{"compound": "(010) Cs2AgVS4 surface", "space_group": "Fddd", "system": "17.4 Å film", "method": "LDA", "electron affinity χ [eV]": 3.8}
{"compound": "(10-10) cesium auride oxide surface", "space_group": "P6_3/mmc", "system": "6.7 Å film", "method": "r2SCAN", "electron affinity χ [eV]": 1.2}
{"compound": "(010) double perovskite lanthanum zinc titanate surface", "system": "5.6 Å film", "method": "HSE06", "electron affinity χ [eV]": 1.6}
{"compound": "(11-20) ordered Ga0.5Al0.5As0.5Sb0.5 surface", "space_group": "R3m", "system": "10.4 Å film", "method": "r2SCAN", "electron affinity χ [eV]": 4.2}
{"compound": "lithium azide (LiN3)", "system": "(010) face, 8.2 Å film", "method": "HISS", "electron affinity χ [eV]": 1.3}
{"compound": "Bi2Sb4SeTe8", "space_group": "C2/m", "system": "2D sheet, 2 layers", "method": "HSE06+D3(BJ)", "electron affinity χ [eV]": 4.3}
{"compound": "(101) Rb2Hg2SnI4 surface", "space_group": "I4/mmm", "system": "6.3 Å film", "method": "HSE06", "electron affinity χ [eV]": 3.4}
{"compound": "(100) ordered PbSnS1.5Te0.5 surface", "space_group": "P-1", "system": "13.8 Å film", "method": "HISS", "remark": "doubtful: the cells may differ in a second way, such as a distortion that only some of them made, so their differences needn't come from the stated change", "electron affinity χ [eV]": 4.1}